Computed values

DFT (PBEsol) gives zinc silicon nitride (R3m, No. 160) (-2.4% biaxial strain in the (0001) plane) a lowest ω_opt(Γ) (< 0 if imaginary) of 159.2 cm^-1.